Calculated properties

According to DFT (r2SCAN), NaHg2InTe4 in I-4 has a shear modulus of 9 GPa and a Young's modulus of 24 GPa.